ZnCu2GeS4 (space group Aem2, no. 39) / PBEsol+D3 / me* 0.11 mₑ
karrooite (MgTi2O5) (space group Cmcm), -0.8% biaxial strain in the (010) plane / GGA-PBEsol (remark: doubtful) / me* 1.84 mₑ
Mg2Cd8S6TeSe3 (space group Pm) / TASK / me* 0.22 mₑ
GaBr2 (space group C2/m, no. 12), under 6 GPa / r2SCAN+rVV10 / me* 0.33 mₑ
RhAuO2 (space group P63/mmc, no. 194) / WC / me* 0.54 mₑ
AgLa5S8 (space group I-4, no. 82), +1.6% biaxial (100) strain at constant perpendicular cell length / GGA-PBEsol / me* 0.74 mₑ
Bi4Sc2Ba3 (space group C2/m, no. 12) / GGA-PBEsol (remark: doubtful: the gap is so narrow that the bands may be inverted) / me* 1.02 mₑ
NaBaCoH6 (space group F-43m), +3.38% shear strain between [110] and [001] / vdW-DF2 (remark: doubtful) / me* 0.98 mₑ
RhTeBr (space group C2/m, no. 12) / r2SCAN+D3(BJ) (remark: doubtful) / me* 0.40 mₑ
monoclinic Cu2SiS3, +3% biaxial (001) strain at constant perpendicular cell length / HSE12 / me* 0.26 mₑ
CF5NS2 (space group P-1, no. 2) / DFT-LDA / me* 4.96 mₑ
Sr2ZnF6 (space group I4/mmm) / DFT-LDA / me* 0.53 mₑ
GePtO4 (space group I41md, no. 109) / r2SCAN meta-GGA / me* 0.45 mₑ
CdSiP2 chalcopyrite, +1.5% biaxial (001) strain at constant perpendicular cell length / GGA-PBEsol / me* 0.35 mₑ
rhombohedral Bi2Te3 (space group R-3m) / r2SCAN+D3(BJ) / me* 0.12 mₑ [experimental value: electron mass = 0.58 m_e (tetradymite, density-of-states)]
ScCsH2P2O8 (space group P21/c, no. 14), +4.5% [100] uniaxial strain, lateral dimensions fixed / HSEsol+SOC / me* 0.90 mₑ
C14H12O8S4 (space group P-1, no. 2), uniaxial strain ε = +1% along [001] / rVV10 (remark: doubtful: the cell isn't fully relaxed) / me* 3.20 mₑ
RhC6N6H3 (space group P-31m, no. 162), -1.2% equibiaxial strain in (0001) / HSE06 hybrid DFT (remark: doubtful) / me* 2.10 mₑ
ordered Ta0.5Nb0.5N (space group Imm2, no. 44) / WC / me* 0.46 mₑ
RhMnTiGe (space group F-43m, no. 216) / MS2 / me* 3.55 mₑ
MnCuNaSe2 (space group Cm, no. 8), +0.8% equibiaxial strain in (001) / GGA-PBEsol / me* 0.18 mₑ
ZnNa2SiSe4 (space group I-4, no. 82), under 2 GPa / MS2 / me* 0.24 mₑ
TiHfLaKO6 (space group F-43m, no. 216) / r2SCAN meta-GGA (remark: doubtful) / me* 0.68 mₑ
SnMg3Si2O8 (space group C2/m, no. 12), +2% equibiaxial strain in (100) / GGA-PBEsol / me* 2.91 mₑ
chalcopyrite AlAgTe2, -3% equibiaxial strain in (100) / HSE06 hybrid DFT / me* 0.14 mₑ
AgLi2NaI4 (space group Ama2, no. 40) / r2SCAN meta-GGA / me* 0.31 mₑ
SrBa3Ge2O6 (space group P-3m1, no. 164), +2% biaxial (10-10) strain at constant perpendicular cell length / rMS-RPBEl (remark: doubtful) / me* 1.24 mₑ
AuScP2Se6 (space group P-31c, no. 163) / r2SCAN+D3(BJ) / me* 0.31 mₑ
ordered Ga0.75Al0.25N (space group P3m1, no. 156) / DFT-LDA / me* 0.22 mₑ
SiCl4 (space group I-43m, no. 217), under 1 GPa / DFT-LDA / me* 2.99 mₑ
C10F22 (space group P-1, no. 2) / HISS / me* 2.58 mₑ
zincblende Si0.5Ge0.5 (space group F-43m, no. 216), uniaxial strain ε = +2% along [001] / GFN1-xTB (tight binding) (remark: doubtful: the gap is so narrow that the bands may be inverted) / me* 0.31 mₑ